Compound & Space group & System & Theory & Remark & Result \\
\hline
silanol-terminated SiO$_{2}$ (α-cristobalite, (101) face) with 4.9 single ≡Si–OH sites per nm² & - & Ti atom (in C12H33N4Ti; bonded to 4 N, and to O of the surface) of reacted Ti(NEtMe)4 (turned into C12H33N4Ti (with H from the slab, on O)), coverage 0.61 per nm² & r2SCAN on r2SCAN+rVV10 geometries & other products may be lower & atoms-in-molecules (AIM) charge on Ti in the ground state 2.11 e; Bader charge on core-ionised Ti, counting the hole's positive charge 1.83 e; gain in QTAIM electron population of the adsorbate due to the core hole (exaggerates the charge transfer) 0.19 \\
amorphous In-Ga-Zn-O (In:Ga:Zn = 10:1:1) & - & In atom (bonded to 5 O and 1 H; to 5 O without the defect; 1.98 Å from the defect) at interstitial H (charge -1; as H on metal; nearest metals In at 1.8 Å, In at 2.0 Å, Ga at 3.2 Å, In at 3.3 Å and Zn at 3.5 Å) & r2SCAN meta-GGA & not checked against measurements; a learned potential made the glass; usually not the lowest form at this charge; without the cell's charged background, about 0.2 eV higher per unit of positive charge; with the core hole its sign may differ & In 1s binding energy shift in the initial-state approximation, relative to the In mean in the pristine film 0.05 eV; change in the atom's initial-state In 1s binding energy on introducing the defect -0.09 eV \\
Sc-doped wurtzite GaN (25% of cations replaced), dopants in full columns along [0001] & - & stress-free, Ga36Sc12N48 cell, uniform polarization reversal through the layered hexagonal structure & r2SCAN meta-GGA & not checked against measurements & energy barrier for polarization reversal 289.2 meV per formula unit; energy difference between the reversed and initial states at fixed dopant positions -0.1 meV per formula unit \\
bixbyite In2O3 & Ia-3 & Te on O's site, charge +2 & r2SCAN meta-GGA & such values missed their lab check & O 1s binding energy shift from the defect-free crystal in the initial-state approximation, for one atom 3.3 Å from the defect centre (highest value of 3 site types at this distance) 1.08 eV; initial-state chemical shift of the oxygen 1s binding energy for one atom 3.4 Å from the centre of the defect, referenced to the perfect lattice 0.68 eV; initial-state chemical shift of the oxygen 1s binding energy for one atom 3.6 Å from the centre of the defect, referenced to the perfect lattice 0.96 eV; initial-state chemical shift of the oxygen 1s binding energy for one atom 3.9 Å from the centre of the defect, referenced to the perfect lattice 1.12 eV \\
bare TiN(100) & - & H2 adsorbed on a full inhibitor layer of aniline (bound by aniline → C6H6N* + ½ H2; 4.5 per nm²), 1.78 nm² cell, gas at 10 Pa & transition-state theory on r2SCAN+rVV10 & this method missed its lab check on layers' densities and losses & lg θ$_{eq}$ for molecular adsorption at 250 °C, with no reactions considered -8.0 \\
reaction Rh(C2H4)2Cp(g) + 20 O3(g) → Rh(s) + 9 CO2(g) + 9/2 H2(g) + 20 O2(g) + 2 H2O(g) & - & - & ωB97M-V with measured sublimation enthalpies & this method missed its lab check & ΔH(298 K) of reaction -81.25 eV \\
amorphous In-Ga-Zn-O (In:Ga:Zn = 3:1:2) & - & Zn atom (bonded to 4 O; 2.43 Å from the defect) at interstitial H (charge -1; as a hydroxyl; nearest metals Zn at 2.4 Å, Zn at 2.4 Å, In at 2.6 Å, In at 2.7 Å and In at 2.9 Å) & r2SCAN meta-GGA & such values missed their lab check; a learned potential made the glass; the structure isn't a minimum in HSE06; it may ionize in a larger cell; metals trap two of the electrons, and in HSE06 such forms are almost never as stable as charge +1; includes a lasting rearrangement of the glass & electric quadrupole interaction constant C_Q(⁶⁷Zn) 27.1 MHz; EFG asymmetry parameter η 0.43 \\
4H-SiC & - & defect pair of the C self-interstitial and F at an interstitial site, 4H polytype, charge -2, spin 1/2, about Cs symmetry, nucleus: C with 4 Si at 1.84 to 1.90 Å, 2.64 Å from the atom with the most spin, mean of 2 alike & HSE06 hybrid DFT & - & carbon-13 contact hyperfine coupling 62.5 MHz; anisotropic ¹³C HFC A$_{aniso}$ (A∥ = A$_{iso}$ + 2A_aniso) 4.85 MHz; Voronoi spin population of the atom 0.055 electrons; net s-electron spin within the atom's projector augmented-wave sphere 0.009 electrons; local p-channel spin population (PAW-sphere projection) 0.026 electrons \\
amorphous InGaZnO4 of low density (4.75 g/cm³) & - & O atom (neighbours Ga at 1.81 Å (which has 4 O), Ga at 1.85 Å (4 O), Zn at 1.96 Å (4 O)), defect-free, quenched sample 5 & r2SCAN meta-GGA & not checked against measurements; a learned potential made the glass & O 1s binding energy shift in the initial-state approximation, relative to the O mean in the pristine film 0.15 eV \\
BN & F-43m & C on B's site next to a vacancy of B, charge -2, atom: C with 4 N at 1.39 to 1.57 Å, part of the defect & r2SCAN ΔSCF & such values missed their lab check & C 1s BE shift referenced to the carbon-on-nitrogen defect with charge -1 7.39 eV; initial-state contribution to the C 1s core-level shift relative to substitutional C on the N site in charge state -1 7.60 eV; final-state relaxation contribution to the C 1s BE shift (reference: C on the N sublattice at charge -1) -0.21 eV \\
conversion of hexafluoroacetylacetonate and CH$_{3}$OH to hexafluoroacetylacetone (enol) and CH$_{3}$O on ruthenium (0001) (all species adsorbed) & - & Hhfac: hexafluoroacetylacetone (enol), hfac: hexafluoroacetylacetonate & r2SCAN+rVV10//rev-vdW-DF2 & not checked against measurements & Δ$_{r}$E for separately adsorbed species -0.22 eV \\
In-Zn-O in the amorphous phase (In:Zn at. ratio 1:2) & - & O atom (bonded to 1 In and 3 Zn; 2.59 Å from the defect) at interstitial H (charge +1; as a hydroxyl; nearest metals Zn at 2.5 Å, Zn at 2.6 Å, In at 2.6 Å, In at 2.6 Å and Zn at 2.8 Å) & r2SCAN meta-GGA & not checked against measurements; a learned potential made the glass; without the cell's charged background, about 0.2 eV higher per unit of positive charge; with the core hole its sign may differ & O 1s binding energy shift in the initial-state approximation, relative to the O mean in the pristine film 0.02 eV; change in the atom's initial-state O 1s binding energy on introducing the defect 0.20 eV \\
bond scission in a free Ge(OH)$_{2}$ molecule to form Ge(OH) and OH & - & - & ωB97M-V//ωB97X-D3(BJ) & not checked against measurements & bond cleavage energy at 0 K 4.52 eV \\
gaseous GaMe2(NMe2) & - & name: (dimethylamido)dimethylgallium & ωB97M-V without VV10//ωB97X-D3(BJ) & - & permanent electric dipole moment 0.19 D \\
the gas-phase reaction AlEt2 → AlEt + Et & - & - & ωB97M(2)//PBE0-D3(BJ) & not checked against measurements & bond dissociation energy at 298 K (as an enthalpy) 162.3 kJ/mol \\
wurtzite GaN & P6$_{3}$mc, no. 186 & Si replacing N, in its lowest form at each charge & DD-r2SCAN & not checked against measurements & lowest principal elastic dipole moment at charge 0 (positive sign: defect expands the lattice) 17.1 eV; middle principal value of the elastic dipole tensor P$_{ij}$ at q = 0 (positive = expands the crystal) 23.8 eV; highest principal component of the elastic dipole tensor, P$_{max}$ (charge state 0, positive for expansion of the host) 26.1 eV \\
isolated neutral Fe–Te diatomic system & - & lowest electronic state found, relative to the separate atoms & scalar-relativistic Hartree-Fock & not checked against measurements & interatomic potential at 0.3 Å 8476.2 eV; interatomic potential at 0.35 Å 5730.3 eV; interatomic potential at 0.4 Å 4014.4 eV; interatomic potential at 0.45 Å 2900.6 eV; interatomic potential at 0.5 Å 2091.9 eV; interatomic potential at 0.6 Å 1121.5 eV \\
(30$\bar{3}$1)[1$\bar{2}$10] STGB in hcp Re & - & - & RPBE & not checked against measurements; may depend on the cell's size & work of separation 4.61 J/m^2 \\
TiN(111)/t-ZrO$_{2}$(100)/TiN(111) capacitor (P42/nmc film, Ti-terminated electrodes) under short-circuit boundary conditions & - & 8 cation planes thick, clamped to the polar phase's lattice, pseudocubic indices, fourfold axis in the plane along the polar phase's long axis, rock-salt TiN strained to fit the film, abrupt single-domain model & RPBE on r2SCAN+rVV10 geometries & not checked against measurements; a band edge is near the Fermi level in r2SCAN+rVV10, so carriers may spill into the film & part of the energy relative to the polar capacitor that comes from the two interfaces and the field -0.33 J/m² \\
hydroxylated (001)-oriented monoclinic HfO$_{2}$ with 7.6 bridging OH nm⁻², plus 0.9 adsorbed HCl nm⁻² & - & reaction HCl(g) → HCl(surface, split or whole), 1.05 nm² cell & rev-vdW-DF2//r2SCAN+rVV10 & not checked against measurements & mean ΔE$_{rxn}$ from zero up to this coverage -1.43 eV \\
a (110) superlattice of rock-salt SrO and BaO & - & 3 and 1 cation planes in turn, stress-free, space group Pmmm & r2SCAN+rVV10 & not checked against measurements & normalized projection of the VBM onto O atoms 0.87; normalized projection of the VBM onto Ba atoms 0.12; fraction of Sr character at the bottom of the conduction band 0.76; fraction of Ba character at the bottom of the conduction band 0.22 \\
CH$_{3}$CH$_{2}$CH$_{3}$_ads → CH$_{3}$CH$_{2}$CH$_{2}$_ads + H_ads on silicon-terminated NiSi$_{2}$(111) & - & - & RPBE//rev-vdW-DF2 & - & transition-state energy relative to the gas-phase reactant 1.90 eV \\
Si2N2O & Cmc21 & P on Si's site, charge -1, atom: N with 2 Si at 1.73 to 1.74 Å and 1 P at 1.76 Å, 1.7 Å from the defect & PBEsol ΔSCF on r2SCAN geometries & such values missed their lab check & N 1s core-level shift (CLS) referenced to the ideal bulk crystal -0.77 eV \\
Ir$_{65}$Al$_{35}$ (amorphous) & - & melt-quenched & DFT (PBEsol) & a learned potential made the glass & typical Al–Al nearest-neighbor distance 2.76 angstrom; typical Al-to-nearest-Ir distance 2.46 angstrom; typical Ir–Ir nearest-neighbor distance 2.62 angstrom \\
electron-induced dipolar dissociation of gaseous GeH$_{3}$Cl into Cl⁻ and GeH$_{3}$⁺ & - & - & ωB97M-V//ωB97X-D3(BJ) & not checked against measurements & thermodynamic threshold energy at 0 K 8.41 eV \\
MoOCl$_{4}$_ads → MoCl$_{4}$_ads + O_ads on silicon-terminated Mo$_{3}$Si(110) & - & - & harmonic transition-state theory on r2SCAN+rVV10//rev-vdW-DF2 & the same calculation in rev-vdW-DF2 missed its lab check on barriers & log10 of the forward rate constant in s⁻¹ at 200 °C 8.3; log10 of the forward rate constant in s⁻¹ at 300 °C 9.1; log10 of the forward rate constant in s⁻¹ at 400 °C 9.7; log10 of the site-normalized backward rate constant in s⁻¹ at unit coverages, 300 °C 8.4; log10 of the fraction of gas-phase collisions with the surface that lead to reaction at 300 °C 0.0 \\
the gas-phase reaction Co(EtCp)2 → Co(EtCp) + EtCp & - & - & ωB97M(2)//PBE0-D3(BJ) & not checked against measurements; far from the other functionals; a ground state's spin is unsure & molar enthalpy of reaction at 298 K 467.6 kJ/mol \\
O_i in a-In-Ga-Zn-O (In:Ga:Zn = 1:1:2) & - & at a site where it rests at charge 0 as a peroxide ion, with O bonded to Ga at 1.89 Å, Ga at 1.97 Å, and O bonded to Zn at 2.10 Å, In at 2.14 Å & DD-PBE0 & a learned potential made the glass; not checked against measurements, and a related check on crystals missed; a single hole may be bound too weakly; one site in one model; includes a lasting rearrangement of the glass & (-1/-2) level's depth below the conduction band minimum 1.84 eV; (-1/-2) level relative to the valence band maximum 1.73 eV \\
aqueous conversion of [Cu(HS)(H2O)] (linear, singlet) to [Cu(HS)(H2O)2] (T-shaped, singlet) & - & balanced by liquid water; ligand, in any protonation state: sulfide & ωB97M-V/SMD//B3LYP-D4 with no outer waters & not checked against measurements & standard Gibbs energy difference (products − reactants) at 25 °C 6.1 kJ/mol \\
gaseous RuCpEt(CO)⁻ & - & doublet, rearranged, anion of: carbonyl(cyclopentadienyl)(ethyl)ruthenium & ωB97X-D3(BJ) & - & zero-point energy E$_{ZP}$ 4.238 eV \\
wurtzite ZnO & P6$_{3}$mc, no. 186 & Mn replacing Zn, charge +2, spin 3/2, about Cs symmetry, nucleus: O with 1 Mn at 1.82 Å and 3 Zn at 2.04 to 2.12 Å, 1.82 Å from the atom with the most spin, mean of 2 alike & HSE06 hybrid DFT & - & smallest-magnitude principal value of the ¹⁷O hyperfine tensor -3.37 MHz; intermediate-magnitude principal value of the ¹⁷O hyperfine tensor -11.6 MHz; largest-magnitude principal value of the ¹⁷O hyperfine tensor -21.2 MHz; core correction A$_{1c}$ to the ¹⁷O Fermi-contact hyperfine coupling 2.22 MHz \\
amorphous WO3 with 4.1 OH per nm² (a model of tungsten's native oxide) & - & reaction SiMe3(NMe2) → SiMe3* + NMe2* (SiMe3(NMe2) = (dimethylamino)trimethylsilane), 1.46 nm² cell, gas at 10 Pa & transition-state theory on optB88-vdW//r2SCAN+rVV10 & r2SCAN+rVV10 missed its lab check on sticking probabilities; one patch of a glass that a learned potential made; the product can fall back, so it assumes a further step that takes 1 s; with estimated vibrations & lg(r$_{net}$ / s⁻¹) per site, competing pathways excluded, T = 150 °C -2.5; lg(r$_{net}$ / s⁻¹) per site, competing pathways excluded, T = 250 °C -3.0; lg(r$_{net}$ / s⁻¹) per site, competing pathways excluded, T = 350 °C -4.8; lg(r$_{net}$ / s⁻¹) per site, competing pathways excluded, T = 450 °C -6.1 \\